Computed values

PBEsol predicts that the band of the symmetric Mo-F stretch of F bonded to Mo and W (mixed with the W-F stretch of F bonded to Mo and W; one mode per cell) at the reacting site after the step MoF6 → MoF5* + F* on bare W(110) (1.1 nm² cell) (remark: the product may have lower forms) has a mean length of the stretching bonds of 2.039 Å.
RPBE ΔSCF on r²SCAN+rVV10 geometries predicts that an Al atom (in AlCl2; bonded to 2 Cl, and to 3 Ta of the surface) of the adsorbed product of the step AlCl3 → AlCl2* + Cl* on pristine Ta(110) (coverage 0.81 per nm²) (remark: not checked against measurements; the product may have lower forms) has a core-level Al 2p3/2 binding-energy shift (relative to Al bonded to 3 Cl in gaseous AlCl3, after adding the adsorbate-free surface's work function) of -4.37 eV.
r²SCAN+rVV10 gives the band of the rock of CH3 bonded to N (the 3rd highest in wavenumber of 3 such; 2 modes per cell) at the reacting site after the step N-Hf(NH2)(NMe2)2* + NH3 → N-Hf(NH2)2(NMe2)* + HNMe2 (earlier: Hf(NMe2)4 binds at N-H and loses NMe2 as HNMe2, then NH3 replaces the grafted group's NMe2 with NH2, releasing HNMe2) on β-Si3N4(0001) surface terminated with 6.0 NH2 and 6.0 NH per nm² (1.5 nm² cell) (remark: such values missed their lab check in r2SCAN+rVV10; the product may have lower forms) a harmonic wavenumber of the band's lowest mode of 1077 cm-1 and a harmonic wavenumber of the band's highest mode of 1102 cm-1.
r²SCAN predicts that Al on Ge's site next to P on Ge's site in diamond-cubic Ge [Fd-3m] (at the measured lattice, charge 0, C3v symmetry) has a mean distance from P to 3 Ge neighbours (for the defect's P, 64-site cell, one k-point) of 2.408 Å, a bond length Al-P (at the defect, 64-site cell, one k-point) of 2.414 Å and a net spin moment of 0 μB.
r²SCAN+rVV10 predicts that a single Co adatom on Mo(110) with Ga in a quarter of its top layer (remark: the added element's arrangement is assumed) has a distance to the nearest Mo atom (at its lowest site) of 2.39 Å, a height above the clean surface's outermost atom (at its lowest site) of 1.49 Å, a Bader charge (at its lowest site) of -0.22 e and a magnitude of its Hirshfeld spin moment (at its lowest site) of 2.02 μB.
r²SCAN+rVV10 gives layered hexagonal GaN alloyed with Ca and Hf (16.7% and 16.7% of the cation sublattice, respectively), flat layers imposed (clamped to the wurtzite phase's (0001) plane at -2% biaxial strain, one quasi-random Ga32Ca8Hf8N48 cell) a mean Bader charge of Ga of 1.62 e, a mean Bader charge of Ca of 1.42 e, a mean Bader charge of Hf of 2.36 e and a mean Bader charge of N of -1.71 e.
ωB97M-V/SMD//B3LYP-D4 with 12 explicit outer waters predicts that [Ga(C10H13N2O8)(H2O)] = [Ga(C10H12N2O8)]⁻ + H2O + H⁺ in water (ligand, in any protonation state: ethylenediaminetetraacetate) (remark: this method missed its lab check; the method's mean absolute error on like measurements is 1.6 log units; a structure keeps a stray imaginary mode) has a pKa at 25 °C of 1.7 and a standard Gibbs energy of reaction at 25 °C of 9.4 kJ/mol.
RPBE//rev-vdW-DF2 gives Si3H8_ad on the NiSi(111) facet terminated by both Ni and Si and already bearing PF3 at a surface density of 2.6 nm⁻² (1.16 nm² cell) (remark: the same calculation in rev-vdW-DF2 missed its lab check on clean surfaces; an adsorbed state may be short-lived) an adsorption energy (negative if bound) of 0.63 eV and a change in adsorption energy from the clean surface (positive if weaker) of 0.36 eV.
LAK on r²SCAN geometries gives an O atom (neighbours Zn at 1.94 Å (which has 4 O), In at 2.06 Å (2 O), In at 2.10 Å (6 O); 3.34 Å from the defect) at an O vacancy holding one H (charge 0; as H on metal; the missing O was bonded to 1 In, 1 Ga and 1 Zn; nearest metals Ga at 1.7 Å, Zn at 1.9 Å, In at 2.5 Å, In at 3.7 Å and In at 3.9 Å) in In-Ga-Zn oxide (amorphous, 2:1:1 metal atomic ratio) (remark: a learned potential made the glass; it may ionize in a larger cell; this form is never the stable one in HSE06) a net s spin on the atom (in its PAW sphere) of 0.006 electrons and a net p spin on the atom (in its PAW sphere) of 0.060 electrons.
r²SCAN+rVV10 predicts that polar orthorhombic (Pca21) Hf0.5Zr0.5O2 with Er on 6.25% of the cation sites and compensating vacancies on 1.56% of the O sites (clamped to the polar phase's (111) plane at -2% biaxial strain, in its own lowest orientation, one quasi-random Hf15Zr15Er2O63 cell) (remark: not checked against measurements) has an energy relative to the polar Pca21 film of -0.6 meV per formula unit.
r²SCAN ΔSCF on HSE06 geometries predicts that a Si atom (bonded to 1 H at 1.46 Å and 3 C at 1.87 to 1.92 Å; bonded to the added H; 0.8 Å into the 4H-SiC from the interface at the Si face (0001) of 4H-SiC) at an O vacancy with added 2 H (charge 0; 1.0 Å into the amorphous SiO2 from the interface at the Si face (0001) of 4H-SiC) in a stack of SiO2 on the polar faces of 4H-SiC (remark: atoms' shifts narrowly missed their lab check; one small model of the interface; the frozen core made Si's shifts 12% too large in test molecules) has a core-level Si 2p binding-energy shift (relative to the same atom without the defect) of -0.83 eV.
HSE06 ΔSCF on r²SCAN+rVV10 geometries predicts that an N atom (bonded to 3 F, and to Zr of the surface) of intact adsorbed NF3 on hydroxylated monoclinic ZrO2 (-111) facet with 4.5 μ-OH groups per nm² (coverage 0.75 per nm²) (remark: its lab check passed, but had no case like this; at best metastable, as a reacted form is lower; less sure, as electrons probably drifted into a level that the hole pulls down; functionals disagree widely) has a core-level N 1s binding energy (from the vacuum level of the adsorbate-free surface, calibrated to one measured line) of 412.96 eV.
r²SCAN gives heavily thallium-doped 3C-SiC (F-43m, doping concentration 3.0×10²¹ cm⁻³, 6.25% Si-site substitution) (periodic array of neutral dopants, at the undoped r2SCAN lattice) (remark: not checked against measurements) a mean linear lattice strain if the cell were freed of 1.233 %, a linear lattice strain per dopant density of 4.08 Å³ and a calculated change in the band gap from the dopants' lattice strain alone of 0.024 eV.
r²SCAN+rVV10//rev-vdW-DF2 gives *CH3NC(CH2)NCH3 decomposition to *CH3NCNCH3 + *CH2 over the Si-terminated (111) facet of CoSi2 already covered by 5.4 Cl adatoms per nm² (1.12 nm² cell) (remark: the same calculation in rev-vdW-DF2 missed its lab check on clean surfaces' barriers; the surface itself rearranges; the layer rearranges into a lower form than its reference; the layer has a lower arrangement that the search missed; counts from the reactant's rearranged layer; the barrier may be too low, as DFT didn't follow the whole path) an activation barrier from the adsorbed reactant of 1.06 eV and a reverse activation barrier from the separately adsorbed products of 1.45 eV.
LAK on r²SCAN geometries predicts that a Ga atom (bonded to 5 O; 3.89 Å from the defect) at an O vacancy (charge 0; the missing O was bonded to 3 Ga; nearest metals Ga at 1.4 Å, Ga at 1.5 Å, Ga at 2.8 Å, Ga at 3.2 Å and Ga at 3.3 Å) in amorphous Ga2O3 (remark: such values missed their lab check; a learned potential made the glass) has a quadrupole coupling C_Q of ⁷¹Ga of -7.0 MHz.
HSE06 gives the (S_{O}–Lu_{Hf}) defect complex in monoclinic hafnium oxide (charge 0, spin 1/2, on the O site with 3 Hf at a mean 2.08 Å, about C1 symmetry, nucleus: O with 2 Hf at 2.02 to 2.08 Å and 1 Lu at 2.17 Å, 3.06 Å from the atom with the most spin) (remark: this charge is never the stable one) a principal ¹⁷O hyperfine value (smallest in size) of -2.92 MHz, a principal ¹⁷O hyperfine value (middle in size) of -2.98 MHz, a principal ¹⁷O hyperfine value (largest in size) of -12.3 MHz and a core-polarization part of the isotropic ¹⁷O hyperfine coupling of 2.36 MHz.
RPBE on rescaled rev-vdW-DF2 geometries gives inward diffusion of F at the Ir(111) surface (1.7 F atoms/nm², from its most stable site on the surface to that 2.15 to 4.3 Å deep) (remark: not checked against measurements; the saddle leads to a state with a displaced host atom) an overall barrier (without zero-point energy) of 6.51 eV.
ωB97X-D3(BJ) gives the gas-phase oxidative addition Ru(Me-amd)2(CO) + N2H4 → Ru(Me-amd)2(NH2)2(CO) (Me-amd: N,N'-dimethylacetamidinate) (remark: a species has a lower, rearranged form) a Hirshfeld charge on the Ru in the product of 0.58 e.
RPBE predicts that substitutional Mg (on Si) at the (131) twin interface in Strukturbericht C54 TiSi2 (1.37 solute atoms per nm², with a the shortest axis and c the longest) (remark: not checked against measurements) has a segregation energy from the same sort of site in bulk TiSi2 (negative if bound) (most stable site) of -0.65 eV.
HSE06 gives the (Sn_{C}–Be_{C}) defect complex in carbon [Fd-3m, #227] (charge +1, spin 1/2, about Cs symmetry, nucleus: C with 4 C at 1.50 to 1.55 Å, 1.5 Å from the atom with the most spin, mean of 2 alike) a principal ¹³C hyperfine value (smallest in size) of -5.07 MHz, a principal ¹³C hyperfine value (middle in size) of -8.48 MHz, a principal ¹³C hyperfine value (largest in size) of -9.15 MHz and a core-polarization part of the isotropic ¹³C hyperfine coupling of -0.27 MHz.
PBE0-D3(BJ)/SMD//B3LYP-D4 gives OH⁻-mediated Ti–O bond cleavage in the Ti(OH)3-OSi(OH)3 cluster model of titanium silicate in aqueous solution (3 further explicit waters, etchant at 1 mol/L, hydrolysis) (remark: this method missed its lab check; the vibrations don't confirm a saddle; the metal has fewer neighbors than in many solids, so may react far more easily than its film; the metal may hold too few waters; ωB97M-V's barriers on metals are below measured ones; forms with a further bridge, which can be much lower, were left out) a Gibbs energy barrier at 25 °C (largest rise from the reactants or any minimum reached first) of 39.5 kJ/mol and a log10 of the Eyring rate per bond in s⁻¹ (25 °C, 1 mol/L of etchant) of 5.9.
HSE06 on r²SCAN geometries predicts that an O atom (bonded to 2 In and 2 Zn; 2.98 Å from the defect) at interstitial H (charge -1; as H on metal; nearest metals In at 1.8 Å, In at 2.3 Å, In at 2.5 Å, In at 3.1 Å and In at 3.1 Å) in amorphous In-Zn oxide (In:Zn = 5:1) (remark: such values missed their lab check; a learned potential made the glass; usually not the lowest form at this charge; includes a lasting rearrangement of the glass; the sign means little, as η is near 1) has a quadrupole coupling C_Q of ¹⁷O of -2.77 MHz.
HSE06 predicts that the point defect Ti_{La} in hexagonal lanthanum oxide (net spin 1 μB at charge +2 and 0 μB at charge +1) (remark: such energies were too low in their lab check) has a vertical emission energy if radiative (electron capture at charge +2) of 3.51 eV.
PBEsol ΔSCF on HSE06 geometries predicts that an In atom (bonded to 5 O at 2.03 to 2.26 Å; 3.2 Å from the defect's centre; 0.2 Å into the amorphous InGaZnO4 from the interface) at an O vacancy (charge +2; 1.9 Å into the amorphous HfO2 from the interface) in a stack of amorphous InGaZnO4 capped with amorphous HfO2 (remark: atoms' shifts narrowly missed their lab check; one small model of the interface; includes a wider rearrangement of the stack; atoms move off their sites; the defect has rebonded away from its first site) has a core-level In 3d binding-energy shift (relative to the mean line inside the amorphous InGaZnO4 without the defect) of 0.30 eV, an initial-state part of the In 3d shift (relative to the mean line inside the amorphous InGaZnO4 without the defect) of 0.33 eV and a final-state (screening) part of the In 3d shift (relative to the mean line inside the amorphous InGaZnO4 without the defect) of -0.03 eV.
DD-RSH-CAM predicts that the point defect Gd_{Al} in Al7BN8 [Cm, #8] (an ordered alloy, on the 4b site with 4 N neighbours at a mean 1.90 Å) (remark: the carriers may be the host's own; a charge may not be stable; a further charge may be stable) has a lowest stable charge of -2 e.
LC-ωPBE gives a Si3≡Si• dangling bond near the HfO2/Si(001) interface (0.6 Å into the Si from interface 1, the upper (001) face of Si against HfO2, total charge 0, reaction: Si• + HCl → Si-Cl + H) (remark: one path at one site in one model; the bonds that change differ from those named; the released atom ends up bonded, not free; not checked against measurements) an energy of the initial state relative to the neutral dangling bond alone and HCl in the gas of 1.45 eV, an energy of the transition state relative to the neutral dangling bond alone and HCl in the gas of 1.57 eV and an energy of the final state relative to the neutral dangling bond alone and HCl in the gas of -0.18 eV.
r²SCAN+rVV10 gives the band of the O-C stretch of CH3 bonded to O (the lower in wavenumber of 2 such; one mode per cell) at the reacting site after the step Hf-O-H* + Ti(OMe)4 → Hf-O-Ti(OMe)3* + MeOH (earlier: HfCl4 binds at O-H and loses Cl as HCl, then H2O replaces the grafted group's Cl with OH, releasing HCl (three times)) on OH-terminated α-cristobalite SiO2(101) with 4.9 single Si-OH groups per nm² (1.6 nm² cell) (remark: such values missed their lab check in r2SCAN+rVV10; the product may have lower forms) a harmonic wavenumber of 1086 cm-1.
r²SCAN on HSE06 geometries gives the (Na_{Mg}–N_{O}) defect complex in magnesium oxide (charge +3, spin 1/2, about C1 symmetry, nucleus: Na with 5 O at 2.13 to 2.27 Å and 1 N at 2.31 Å, part of the defect, 2.31 Å from the atom with the most spin) (remark: the isotropic part lacks core polarization) an isotropic ²³Na hyperfine coupling a of -4.48 MHz and an axial ²³Na hyperfine coupling b (A∥ = a + 2b) of 0.59 MHz.
LAK on r²SCAN geometries gives an O atom (bonded to 2 In and 1 Ga; 3.85 Å from the defect) at two interstitial H from a split H2 (charge 0; as one H on metal and a hydroxyl; the metals nearest to either H are In at 1.9 Å, In at 2.4 Å, Ga at 2.4 Å, In at 2.5 Å and In at 2.9 Å) in amorphous InGaO_x (In/Ga = 3/1) (remark: such values missed their lab check; a learned potential made the glass) a quadrupole coupling C_Q of ¹⁷O of 3.40 MHz.
r²SCAN with a full core hole predicts that an O atom (neighbours Ga at 1.82 Å (which has 4 O), Ga at 1.86 Å (5 O), Ga at 2.10 Å (5 O); 2.21 Å from the defect) at an O vacancy (charge +2; the missing O was bonded to 3 Ga; nearest metals Ga at 2.0 Å, Ga at 2.0 Å, Ga at 2.3 Å, Ga at 2.8 Å and Ga at 3.0 Å) in amorphous In-Ga oxide (In:Ga = 1:5) (1 eV broadening, energy scale calibrated to ZnO's measured peak) (remark: not checked against measurements; a learned potential made the glass) has a peak cross-section of the O K-edge absorption (1st of 3 peaks) of 0.97 Mb, a peak cross-section of the O K-edge absorption (2nd of 3 peaks) of 0.96 Mb and a peak cross-section of the O K-edge absorption (3rd of 3 peaks) of 0.48 Mb.
transition-state theory on HSE06-D3(BJ)//r²SCAN+rVV10 gives the reaction C2H5* → H* + C2H4(g) (β-hydride elimination; the group's β H atom goes to a surface Sb atom that is three or more bonds from its site) at two bonded surface atoms (In-C2H5 and bare Sb) on otherwise bare InSb(110) (1.80 nm² cell) (remark: not checked against measurements; the products lie above the transition state) a log10 of the rate constant of crossing the barrier in s⁻¹ (from the start of the path, 300 °C) of -0.5, a log10 of the rate constant of crossing the barrier in s⁻¹ (from the start of the path, 400 °C) of 1.4 and a log10 of the rate constant of crossing the barrier in s⁻¹ (from the start of the path, 500 °C) of 2.9.
PBE0-D3(BJ)/SMD//B3LYP-D4 predicts that aqueous-phase Si-N cleavage by HF + HCl in Si(NHSiH3)F2-NHSiH3 (SiN cluster model) (3 further explicit waters, etchant at 1 mol/L, its parts already together, an alternative to the lowest path found, associative path) (remark: this method missed its lab check; ωB97M-V's Si-N barriers are far below those from measured etch rates) has a Gibbs energy barrier at 25 °C (largest rise from the reactants or any minimum reached first) of 54.0 kJ/mol.